Simulation summary

Calculations on BaRuO4 in No. 14 with DFT (r2SCAN) yield an elastic constant (C44) of 15.9 GPa, an elastic constant (C55) of 10.4 GPa, an elastic constant (C66) of 11.7 GPa, an elastic constant (C15) of 0.7 GPa, an elastic constant (C25) of -3.4 GPa and an elastic constant (C35) of -2.2 GPa.